Relaxed structures from a DFT study of Cd on Si's site at the perfect 60° dislocation in Si (Fd-3m)

They can include metastable forms and reference structures, such as a clean host or a free molecule. Learned potentials proposed many of the starting structures, and made any amorphous part.

The defect in the dipole's cell (CdSi575, net moment 0.7 μB), relaxed in r2SCAN:
576
Lattice="18.2425 -18.9558 -1.0481 21.6862 18.9558 0.6063 0 0 15.3992" pbc="T T T"
Si 23.813 -0.396 -0.19
Si 25.947 0.463 -0.208
Si 17.62 -2.76 -0.066
Si 19.822 -16.202 0.008
Si 22.104 -15.407 0.02
Si 20.049 -6.72 0.047
Si 22.259 -5.923 0.046
Si 15.471 -3.597 0.003
Si 22.089 -3.556 -0.039
Si 24.291 -2.736 -0.031
Si 15.499 -15.415 0.062
Si 15.644 -13.07 0.133
Si 22.267 -13.042 0.07
Si 24.538 -12.284 0.111
Si 17.847 -12.244 0.086
Si 17.892 -9.886 0.105
Si 24.583 -9.897 0.107
Si 20.102 -9.083 0.08
Si 13.498 -6.834 0.143
Si 26.854 -6.691 0.124
Si 15.64 -5.95 0.083
Cd 29.241 -3.253 0.067
Si 11.298 -3.177 0.139
Si 13.538 -9.152 0.172
Si 26.829 -9.099 0.169
Si 29.093 -5.852 0.219
Si 11.339 -9.884 0.341
Si 10.893 -0.929 0.328
Si 31.71 -2.556 0.399
Si 9.128 -6.141 0.48
Si 38.803 -0.423 0.511
Si 32.326 -0.285 0.451
Si 34.561 0.442 0.517
Si 6.914 -6.784 0.604
Si 9.145 -3.856 0.588
Si 34.975 2.761 0.728
Si 4.997 -2.744 0.755
Si 30.789 3.838 0.89
Si 33.022 6.767 0.877
Si 5.439 -0.409 0.967
Si 7.712 0.313 1.036
Si 1.15 0.411 0.972
Si 30.807 6.122 1.001
Si 29.055 0.886 1.141
Si 8.401 2.621 1.132
Si 28.596 9.867 1.139
Si 28.64 3.136 1.334
Si 10.842 3.292 1.341
Si 10.841 5.744 1.296
Si 26.438 6.815 1.335
Si 13.087 9.053 1.318
Si 26.398 9.134 1.308
Si 24.304 13.069 1.348
Si 17.674 5.914 1.434
Si 24.29 5.945 1.397
Si 13.096 6.631 1.361
Si 19.886 6.712 1.432
Si 19.834 9.076 1.402
Si 15.342 9.862 1.377
Si 22.045 9.882 1.377
Si 22.097 12.242 1.396
Si 15.392 12.258 1.376
Si 17.667 13.023 1.415
Si 24.466 15.421 1.419
Si 15.621 2.725 1.495
Si 22.304 2.751 1.542
Si 17.829 3.548 1.515
Si 24.452 3.595 1.475
Si 17.849 15.392 1.465
Si 20.13 16.189 1.475
Si 13.974 -0.455 1.672
Si 20.532 -0.41 1.723
Si 16.113 0.389 1.66
Si 22.709 0.409 1.728
Si 27.155 -0.262 1.756
Si 18.76 -15.399 1.945
Si 18.745 -3.567 1.876
Si 25.494 -3.506 1.942
Si 14.373 -2.805 1.921
Si 20.927 -2.759 1.864
Si 16.526 -16.235 1.969
Si 18.93 -13.038 2.002
Si 21.167 -12.239 1.996
Si 21.218 -9.87 2.005
Si 16.794 -9.097 2.035
Si 23.455 -9.083 2.02
Si 16.736 -6.743 2.009
Si 23.42 -6.701 1.983
Si 18.92 -5.928 1.964
Si 25.656 -5.894 2.011
Si 12.361 -3.907 2.044
Si 14.575 -12.261 2.066
Si 14.61 -9.925 2.094
Si 27.976 -9.929 2.111
Si 30.236 -6.676 2.133
Si 12.435 -6.189 2.119
Si 27.655 -2.556 2.069
Si 32.519 -5.878 2.244
Si 10.235 -9.163 2.303
Si 32.727 -3.486 2.294
Si 31.19 0.707 2.251
Si 10.229 -6.864 2.365
Si 35.042 -2.766 2.375
Si 35.523 -0.426 2.441
Si 8.128 -2.949 2.547
Si 37.785 0.382 2.459
Si 5.866 -5.962 2.551
Si 5.943 -3.636 2.65
Si 33.954 3.616 2.667
Si 10.847 -0.896 2.772
Si 31.749 2.933 2.758
Si 34.054 5.945 2.775
Si 2.196 -0.396 2.899
Si 4.482 0.406 2.936
Si 8.57 -0.667 2.957
Si 4.954 2.743 2.994
Si 29.715 6.827 2.974
Si 29.696 9.129 3.036
Si 7.3 3.465 3.06
Si 7.419 5.854 3.093
Si 27.55 6.042 3.241
Si 9.708 6.596 3.2
Si 11.977 9.87 3.245
Si 25.309 9.935 3.226
Si 12.148 2.626 3.321
Si 14.285 5.874 3.308
Si 16.519 6.693 3.347
Si 23.186 6.734 3.32
Si 16.48 9.073 3.311
Si 23.134 9.088 3.296
Si 18.719 9.862 3.327
Si 18.775 12.231 3.337
Si 25.346 12.262 3.26
Si 21.015 13.033 3.331
Si 25.544 2.817 3.423
Si 14.396 3.493 3.384
Si 21.173 3.561 3.447
Si 27.646 3.716 3.363
Si 21.003 5.92 3.364
Si 21.201 15.393 3.392
Si 23.443 16.222 3.372
Si 12.689 0.308 3.5
Si 18.989 2.75 3.462
Si 17.217 -0.422 3.628
Si 19.381 0.403 3.62
Si 23.917 -0.389 3.675
Si 26.073 0.514 3.685
Si 15.482 -3.601 3.848
Si 22.081 -3.555 3.817
Si 17.628 -2.765 3.792
Si 24.29 -2.742 3.838
Si 19.826 -16.195 3.861
Si 15.464 -15.432 3.899
Si 22.106 -15.393 3.871
Si 22.273 -13.027 3.92
Si 17.839 -12.252 3.934
Si 20.099 -9.086 3.928
Si 20.047 -6.72 3.894
Si 15.639 -5.956 3.939
Si 22.26 -5.923 3.893
Si 29.081 -3.32 3.946
Si 11.22 -2.996 3.851
Si 15.629 -13.078 3.972
Si 24.546 -12.265 3.958
Si 17.887 -9.891 3.954
Si 24.593 -9.873 3.955
Si 26.849 -9.076 4.013
Si 13.511 -6.873 4.047
Si 26.838 -6.651 3.964
Si 29.094 -5.775 4.013
Si 13.542 -9.183 4.051
Si 11.336 -9.905 4.197
Si 31.526 -2.644 4.169
Si 32.068 -0.305 4.199
Si 9.137 -6.096 4.317
Si 34.412 0.409 4.323
Si 6.924 -6.757 4.445
Si 9.137 -3.798 4.412
Si 38.82 -0.426 4.371
Si 5.022 -2.745 4.622
Si 34.922 2.734 4.56
Si 33.013 6.743 4.735
Si 1.143 0.42 4.82
Si 30.801 3.783 4.764
Si 5.54 -0.421 4.858
Si 30.799 6.081 4.863
Si 7.883 0.291 4.975
Si 8.434 2.627 4.994
Si 28.6 9.891 4.983
Si 26.425 6.856 5.13
Si 26.394 9.167 5.128
Si 10.857 3.298 5.201
Si 10.848 5.745 5.153
Si 24.291 5.953 5.243
Si 13.103 6.621 5.222
Si 13.096 9.037 5.18
Si 15.345 9.859 5.231
Si 22.046 9.884 5.227
Si 22.098 12.244 5.249
Si 15.393 12.255 5.222
Si 24.31 13.065 5.21
Si 15.609 2.726 5.343
Si 28.716 2.979 5.321
Si 24.442 3.601 5.335
Si 17.67 5.911 5.286
Si 19.883 6.709 5.285
Si 19.834 9.075 5.254
Si 17.67 13.017 5.267
Si 17.877 15.382 5.332
Si 24.481 15.42 5.284
Si 20.146 16.186 5.336
Si 22.297 2.755 5.385
Si 17.823 3.543 5.365
Si 13.84 -0.5 5.495
Si 16.006 0.378 5.495
Si 22.709 0.411 5.545
Si 20.544 -0.411 5.554
Si 18.747 -3.572 5.732
Si 20.927 -2.76 5.72
Si 27.243 -0.316 5.665
Si 16.505 -16.232 5.811
Si 18.749 -15.402 5.793
Si 21.165 -12.24 5.847
Si 23.415 -6.702 5.833
Si 18.927 -5.93 5.815
Si 12.287 -3.739 5.806
Si 25.535 -3.508 5.781
Si 14.372 -2.809 5.758
Si 27.786 -2.638 5.836
Si 18.924 -13.041 5.852
Si 14.59 -12.277 5.921
Si 21.217 -9.871 5.855
Si 16.798 -9.096 5.886
Si 23.456 -9.083 5.871
Si 16.744 -6.741 5.86
Si 12.386 -6.063 5.935
Si 25.652 -5.891 5.871
Si 14.627 -9.951 5.954
Si 27.975 -9.913 5.961
Si 30.226 -6.607 5.982
Si 10.238 -9.145 6.144
Si 32.518 -5.868 6.089
Si 32.638 -3.476 6.121
Si 10.22 -6.843 6.205
Si 34.992 -2.756 6.189
Si 35.466 -0.418 6.248
Si 31.372 0.649 6.217
Si 37.754 0.385 6.286
Si 5.885 -5.957 6.407
Si 8.192 -2.949 6.42
Si 29.092 0.879 6.402
Si 5.99 -3.628 6.513
Si 33.995 3.621 6.531
Si 31.808 2.932 6.632
Si 34.07 5.947 6.63
Si 2.179 -0.391 6.731
Si 4.446 0.42 6.747
Si 4.955 2.751 6.836
Si 29.706 6.848 6.814
Si 8.773 -0.724 6.914
Si 7.302 3.483 6.9
Si 7.42 5.87 6.938
Si 29.699 9.147 6.877
Si 9.71 6.609 7.047
Si 27.575 3.89 7.13
Si 27.5 6.172 7.058
Si 23.139 9.094 7.145
Si 11.965 9.908 7.071
Si 25.327 9.911 7.086
Si 25.365 12.248 7.116
Si 12.151 2.594 7.181
Si 14.394 3.48 7.242
Si 14.284 5.862 7.166
Si 21.011 5.918 7.214
Si 16.516 6.688 7.199
Si 23.192 6.744 7.168
Si 16.479 9.069 7.163
Si 18.718 9.858 7.18
Si 18.771 12.226 7.191
Si 21.011 13.028 7.184
Si 21.202 15.388 7.249
Si 23.434 16.226 7.22
Si 18.99 2.75 7.31
Si 25.558 2.795 7.252
Si 21.175 3.557 7.299
Si 17.214 -0.418 7.441
Si 12.752 0.281 7.424
Si 19.389 0.403 7.449
Si 23.819 -0.401 7.51
Si 25.96 0.442 7.499
Si 17.612 -2.761 7.632
Si 19.823 -16.199 7.708
Si 22.109 -15.4 7.72
Si 20.047 -6.721 7.747
Si 22.259 -5.925 7.746
Si 15.464 -3.598 7.702
Si 22.101 -3.558 7.659
Si 24.313 -2.739 7.677
Si 15.477 -15.433 7.762
Si 15.634 -13.082 7.833
Si 22.274 -13.031 7.77
Si 17.84 -12.251 7.786
Si 24.548 -12.267 7.811
Si 17.889 -9.891 7.804
Si 24.595 -9.871 7.808
Si 20.1 -9.086 7.779
Si 13.497 -6.834 7.842
Si 26.842 -6.643 7.822
Si 15.638 -5.95 7.783
Si 29.094 -3.3 7.835
Si 11.298 -3.177 7.839
Si 13.537 -9.152 7.872
Si 26.852 -9.07 7.868
Si 29.098 -5.755 7.89
Si 11.338 -9.883 8.041
Si 10.894 -0.93 8.028
Si 31.542 -2.636 8.055
Si 32.227 -0.325 8.144
Si 9.129 -6.141 8.179
Si 38.8 -0.422 8.212
Si 34.504 0.395 8.216
Si 6.914 -6.783 8.304
Si 9.145 -3.856 8.288
Si 34.944 2.731 8.426
Si 5.004 -2.744 8.455
Si 30.791 3.839 8.591
Si 33.022 6.768 8.577
Si 5.444 -0.408 8.667
Si 7.716 0.314 8.736
Si 1.149 0.413 8.672
Si 30.807 6.124 8.701
Si 29.043 0.911 8.849
Si 8.403 2.623 8.832
Si 28.597 9.868 8.839
Si 28.636 3.16 9.038
Si 10.844 3.294 9.041
Si 10.842 5.747 8.997
Si 26.437 6.818 9.036
Si 13.084 9.067 9.019
Si 26.398 9.136 9.008
Si 24.306 13.068 9.049
Si 17.675 5.914 9.134
Si 24.289 5.95 9.089
Si 13.094 6.638 9.062
Si 19.887 6.71 9.132
Si 19.837 9.074 9.103
Si 15.342 9.867 9.077
Si 22.047 9.882 9.077
Si 22.099 12.24 9.097
Si 15.385 12.263 9.077
Si 17.663 13.023 9.115
Si 24.476 15.419 9.12
Si 15.623 2.72 9.195
Si 22.304 2.75 9.237
Si 17.828 3.548 9.215
Si 24.45 3.602 9.161
Si 17.832 15.393 9.166
Si 20.122 16.19 9.176
Si 13.974 -0.456 9.371
Si 20.529 -0.41 9.418
Si 16.113 0.386 9.36
Si 22.706 0.407 9.424
Si 27.175 -0.289 9.453
Si 18.755 -15.398 9.643
Si 18.74 -3.569 9.569
Si 25.537 -3.494 9.641
Si 14.37 -2.806 9.622
Si 20.92 -2.76 9.553
Si 16.519 -16.237 9.667
Si 18.929 -13.038 9.701
Si 21.167 -12.236 9.695
Si 21.22 -9.868 9.704
Si 16.793 -9.099 9.734
Si 23.458 -9.078 9.723
Si 16.735 -6.745 9.708
Si 23.42 -6.697 9.684
Si 18.92 -5.929 9.663
Si 25.655 -5.88 9.725
Si 12.36 -3.908 9.745
Si 27.783 -2.605 9.702
Si 14.572 -12.263 9.765
Si 14.609 -9.926 9.793
Si 27.974 -9.916 9.814
Si 12.434 -6.189 9.819
Si 30.222 -6.607 9.855
Si 10.235 -9.163 10.003
Si 32.516 -5.875 9.954
Si 32.631 -3.488 10.003
Si 31.168 0.706 9.97
Si 10.229 -6.863 10.066
Si 34.989 -2.761 10.054
Si 35.502 -0.429 10.139
Si 8.13 -2.949 10.248
Si 37.772 0.381 10.154
Si 5.867 -5.962 10.251
Si 5.946 -3.637 10.351
Si 33.951 3.612 10.368
Si 10.848 -0.897 10.473
Si 31.747 2.932 10.46
Si 34.052 5.942 10.474
Si 2.2 -0.395 10.595
Si 4.485 0.408 10.634
Si 8.571 -0.667 10.657
Si 4.957 2.746 10.693
Si 29.714 6.828 10.674
Si 29.696 9.13 10.736
Si 7.302 3.469 10.758
Si 7.421 5.86 10.793
Si 27.549 6.045 10.943
Si 9.71 6.603 10.898
Si 11.963 9.909 10.928
Si 25.31 9.935 10.927
Si 12.149 2.625 11.021
Si 14.287 5.872 11.003
Si 16.519 6.694 11.046
Si 23.188 6.732 11.018
Si 16.48 9.076 11.012
Si 23.135 9.086 10.995
Si 18.72 9.861 11.026
Si 18.773 12.23 11.036
Si 25.347 12.261 10.96
Si 21.015 13.031 11.03
Si 25.54 2.826 11.1
Si 14.398 3.491 11.081
Si 21.174 3.56 11.145
Si 27.646 3.721 11.072
Si 21.004 5.919 11.063
Si 21.207 15.392 11.084
Si 23.447 16.222 11.067
Si 12.691 0.308 11.2
Si 18.99 2.75 11.16
Si 17.218 -0.424 11.326
Si 19.381 0.402 11.318
Si 23.91 -0.384 11.37
Si 26.062 0.533 11.356
Si 15.482 -3.601 11.546
Si 22.077 -3.553 11.494
Si 17.629 -2.767 11.488
Si 24.28 -2.739 11.516
Si 19.826 -16.195 11.557
Si 15.462 -15.433 11.599
Si 22.106 -15.393 11.568
Si 22.273 -13.027 11.618
Si 17.838 -12.252 11.633
Si 20.099 -9.086 11.627
Si 20.049 -6.72 11.593
Si 15.639 -5.956 11.638
Si 22.261 -5.921 11.595
Si 11.221 -2.997 11.553
Si 15.628 -13.078 11.671
Si 24.546 -12.264 11.658
Si 17.887 -9.891 11.652
Si 24.594 -9.871 11.657
Si 26.849 -9.072 11.72
Si 13.511 -6.873 11.747
Si 26.838 -6.646 11.677
Si 29.051 -3.296 11.718
Si 13.541 -9.184 11.751
Si 29.086 -5.755 11.764
Si 11.335 -9.907 11.896
Si 31.505 -2.642 11.925
Si 32.062 -0.307 11.916
Si 9.138 -6.095 12.017
Si 34.407 0.407 12.03
Si 6.924 -6.757 12.146
Si 9.138 -3.797 12.114
Si 38.82 -0.427 12.061
Si 5.022 -2.745 12.321
Si 34.92 2.733 12.261
Si 33.011 6.741 12.434
Si 1.143 0.42 12.513
Si 30.796 3.78 12.467
Si 5.54 -0.421 12.557
Si 30.797 6.078 12.562
Si 7.883 0.292 12.673
Si 8.435 2.627 12.692
Si 28.6 9.891 12.683
Si 10.848 5.747 12.85
Si 26.426 6.856 12.833
Si 26.394 9.166 12.829
Si 10.857 3.299 12.899
Si 24.292 5.95 12.94
Si 13.102 6.627 12.906
Si 13.093 9.045 12.862
Si 15.343 9.865 12.929
Si 22.047 9.881 12.927
Si 22.099 12.242 12.947
Si 15.386 12.262 12.938
Si 24.31 13.065 12.909
Si 15.611 2.725 13.041
Si 28.716 2.961 13.024
Si 24.443 3.598 13.026
Si 17.671 5.91 12.985
Si 19.884 6.709 12.984
Si 19.834 9.075 12.953
Si 17.667 13.018 12.964
Si 17.867 15.383 13.004
Si 24.481 15.42 12.981
Si 20.141 16.186 13.015
Si 22.296 2.757 13.083
Si 17.826 3.542 13.064
Si 13.842 -0.501 13.194
Si 16.009 0.377 13.195
Si 22.706 0.414 13.243
Si 20.543 -0.411 13.252
Si 27.196 -0.275 13.325
Si 18.751 -3.57 13.427
Si 20.931 -2.76 13.41
Si 16.512 -16.231 13.508
Si 18.752 -15.402 13.49
Si 18.926 -13.04 13.55
Si 21.165 -12.241 13.546
Si 23.421 -6.702 13.535
Si 18.929 -5.929 13.515
Si 12.29 -3.739 13.507
Si 25.486 -3.5 13.456
Si 14.375 -2.809 13.459
Si 27.647 -2.556 13.513
Si 14.591 -12.276 13.62
Si 21.216 -9.871 13.554
Si 16.8 -9.096 13.585
Si 23.454 -9.085 13.573
Si 16.745 -6.741 13.559
Si 12.386 -6.064 13.635
Si 25.655 -5.888 13.585
Si 14.628 -9.95 13.653
Si 27.977 -9.919 13.663
Si 30.225 -6.645 13.711
Si 10.239 -9.146 13.844
Si 32.511 -5.857 13.806
Si 32.694 -3.459 13.849
Si 10.221 -6.844 13.905
Si 35.026 -2.759 13.873
Si 35.484 -0.416 13.946
Si 31.377 0.642 13.937
Si 37.764 0.386 13.98
Si 5.884 -5.957 14.106
Si 8.19 -2.948 14.121
Si 29.088 0.848 14.097
Si 5.987 -3.627 14.213
Si 33.995 3.622 14.232
Si 31.807 2.929 14.332
Si 34.07 5.948 14.329
Si 2.176 -0.392 14.427
Si 4.443 0.418 14.444
Si 4.953 2.749 14.534
Si 29.706 6.847 14.514
Si 8.771 -0.724 14.614
Si 7.3 3.48 14.598
Si 7.418 5.865 14.637
Si 29.7 9.146 14.576
Si 9.708 6.605 14.745
Si 27.577 3.881 14.831
Si 27.503 6.164 14.759
Si 23.139 9.09 14.846
Si 11.974 9.89 14.76
Si 25.326 9.911 14.786
Si 25.364 12.249 14.815
Si 12.151 2.594 14.88
Si 14.394 3.483 14.936
Si 14.283 5.867 14.858
Si 21.011 5.919 14.914
Si 16.516 6.689 14.896
Si 23.195 6.737 14.87
Si 16.478 9.069 14.861
Si 18.716 9.859 14.876
Si 18.771 12.228 14.888
Si 21.011 13.029 14.88
Si 21.193 15.389 14.937
Si 23.428 16.226 14.913
Si 18.992 2.749 15.01
Si 25.55 2.806 14.955
Si 21.177 3.558 14.999
Si 17.216 -0.418 15.142
Si 12.753 0.281 15.123
Si 19.393 0.402 15.15
